{"compound": "SnGe2SeTe2", "space_group": "P3m1, No. 156", "system": "chlorine-for-selenium substitution, 1 in 4", "method": "PET-OMat-S (machine-learned potential)", "energy of substitution [eV]": -0.2}